Simulation summary

Formula & Space group & System & Method & Remark & Defect formation energy [eV] \\
\hline
SnIn2GeP4 & Fmm2 & neutral vacancy on the germanium sublattice (V_Ge), 32-atom cell, chemical potentials of the pure elements & MACE-MPA-0 (machine-learned potential) & doubtful: it relaxed to a cell whose proportions differ from the given one's by over 8% & 0.52 \\
AuGaTe2 & P1 & neutral vacancy on the tellurium sublattice (V_Te) (site 4 of 4), 32-atom cell, chemical potentials of the pure elements & LDA & doubtful: it includes the strain energy of another functional's geometry & 1.53 \\
Pb5SnS5Te & Cm & neutral vacancy on the lead sublattice (V_Pb) (site 1 of 5), 36-atom cell, chemical potentials of the pure elements & MACE-MPA-0 (machine-learned potential) & doubtful: it includes the strain energy of another functional's geometry & 1.52 \\
Hf5TiC3N3 & P3m1 & neutral vacancy on the nitrogen sublattice (V_N) (site 1 of 3), 36-atom cell, chemical potentials of the pure elements & PBEsol & - & 2.70 \\
La3AuAl3 & C2/m & neutral La vacancy (next to 6 Al, 2 Au and 3 La), 42-atom cell, from the pure elements & MACE-MPA-0 (machine-learned potential) & - & 2.26 \\
In2Bi2Se5 & P-3m1 & neutral vacancy on the selenium sublattice (V_Se) (next to 6 In), 36-atom cell, chemical potentials of the pure elements & vdW-DF3-opt1 & doubtful & 1.42 \\
WTi2SiC4 & Pm & neutral vacancy on the tungsten sublattice (V_W) (site 2 of 2), 32-atom cell, chemical potentials of the pure elements & PBEsol & - & 3.66 \\
ScIn3Ga2N6 & P3m1 & neutral scandium-on-gallium antisite (Sc_Ga) (site 1 of 2), 36-atom cell, chemical potentials of the pure elements & HSE06 & doubtful: it includes the strain energy of another functional's geometry & -2.90 \\
Sr4SbP2 & I-42d & neutral interstitial xenon (Xe_i), 28-atom cell, chemical potentials of the pure elements & rMS-RPBEl & doubtful: it includes the strain energy of another functional's geometry & 1.51 \\
SrPt3Si2 & P6_3/mmc & neutral vacancy on the strontium sublattice (V_Sr), 36-atom cell, chemical potentials of the pure elements & MS-PBEl & doubtful: it includes the strain energy of another functional's geometry & 3.85 \\
Pd15AuIn4 & P4/mmm & neutral vacancy on the palladium sublattice (V_Pd) (site 5 of 6), 40-atom cell, chemical potentials of the pure elements & PET-OMat-S (machine-learned potential) & - & 0.98 \\
Ge7S2Se3Te2 & Cm & neutral sulfur-on-tellurium antisite (S_Te) (site 2 of 2), 42-atom cell, chemical potentials of the pure elements & r2SCAN & - & -0.32 \\
V4AuCuC2 & P-6m2 & neutral vacancy on the vanadium sublattice (v_V) (site 2 of 2), 32-atom cell, chemical potentials of the pure elements & HSE06 & doubtful: it includes the strain energy of another functional's geometry & 3.68 \\
Pt3Ag2 & P1 & neutral vacancy on the platinum sublattice (V_Pt) (site 2 of 6), 30-atom supercell, Pt-rich conditions & HSE06 & doubtful: it includes the strain energy of another functional's geometry & 1.34 \\
HfNi4Au & F-43m & neutral vacancy on the nickel sublattice (V_Ni), 24-atom cell, chemical potentials of the pure elements & r2SCAN & - & 1.55 \\
Zr2Ti2CrN5 & R3m & neutral Zr vacancy (site 1 of 2), 40-atom cell, from the pure elements & r2SCAN & - & 2.42 \\
In5GaP4Sb2 & C222 & neutral Sb-on-In antisite (site 1 of 3), 24-atom cell, from the pure elements & r2SCAN & - & 2.04 \\
Sr4PtPd5P6 & Immm & neutral Sr interstitial, 32-atom cell, from the pure elements & PET-MAD-S 1.6 (machine-learned potential) & - & 2.77 \\
TiSiO4 & F-43m & neutral vacancy on the oxygen sublattice (V_O), 24-atom cell, chemical potentials of the pure elements & r²SCAN+rVV10 & doubtful: it includes the strain energy of another functional's geometry & 6.12 \\
Sr8AuAs5 & I-4 & neutral As interstitial, 28-atom cell, from the pure elements & TM & doubtful: it includes the strain energy of another functional's geometry & -0.11 \\
Ga2Al2N3P & Cmm2 & neutral Al-on-Ga antisite, 32-atom cell, from the pure elements & BEEF-vdW & doubtful: it includes the strain energy of another functional's geometry & -1.44 \\
Mg3Rh3Bi & R-3m & neutral Bi-on-Mg antisite, 28-atom cell, from the pure elements & OFR2 & doubtful: it includes the strain energy of another functional's geometry & 1.52 \\
Ti3S4Se2 & P3m1 & neutral S vacancy (site 4 of 4), 36-atom cell, from the pure elements & r²SCAN+D3(BJ) & - & 3.19 \\
Ti5Ta5W2 & C2/m & neutral tungsten-on-tantalum antisite (W_Ta) (site 3 of 3), 36-atom cell, chemical potentials of the pure elements & r²SCAN+SOC & doubtful: it includes the strain energy of another functional's geometry & -0.21 \\
Y4SnN2S & P-6m2 & neutral vacancy on the nitrogen sublattice (V_N), 32-atom cell, chemical potentials of the pure elements & PBEsol & - & 4.50 \\
Mo3S3Se2Te & P3m1 & neutral S vacancy (site 2 of 3), 36-atom cell, from the pure elements & BEEF-vdW & doubtful: it includes the strain energy of another functional's geometry & 3.06 \\
SnGe7Se8 & Pm & neutral Se vacancy (site 5 of 8), 32-atom cell, from the pure elements & r²SCAN+rVV10 & - & 2.24 \\
Pt9ZnSn2 & P4/mmm & neutral vacancy on the platinum sublattice (V_Pt) (site 3 of 4), 24-atom cell, chemical potentials of the pure elements & HSE06 & doubtful: it includes the strain energy of another functional's geometry & 1.33 \\
Ru3CoAl4 & P4/mmm & neutral vacancy on the aluminum sublattice (V_Al) (8-fold site), 32-atom cell, chemical potentials of the pure elements & r²SCAN+SOC & - & 4.69 \\
La3NiIn5 & P31m & neutral vacancy on the indium sublattice (V_In) (9-fold site), 27-atom cell, chemical potentials of the pure elements & HSE06 & doubtful: it includes the strain energy of another functional's geometry & 1.29 \\
Sc5Pd2Au & I4/mcm & neutral vacancy on the scandium sublattice (V_Sc) (12-fold site), 32-atom cell, chemical potentials of the pure elements & PET-OMat-S (machine-learned potential) & - & 1.79 \\
ordered Si0.5Ge0.25Sn0.25 & Pmm2 & neutral vacancy on the tin sublattice (V_Sn), +1.5% biaxial strain in the (001) plane ({001} in the parent tetragonal cell), 32-atom supercell, referenced to the pure elements & PBEsol & - & 2.68 \\